{"formula": "Cd4AsSe2I", "sg": "I-42m", "xc": "PET-OMat-S+D3(BJ) (machine-learned potential)", "average volume per atom [Å3/atom]": 31}
{"formula": "NiCu", "sg": "I41/amd", "xc": "PET-OMat-S (machine-learned potential)", "average volume per atom [Å3/atom]": 11}